Computed values

| compound | space group | functional | cell volume per atom [Å3/atom] |
|---|---|---|---|
| Ni$_3$Al$_4$ | No. 12 | DFT-PBE | 14.5 |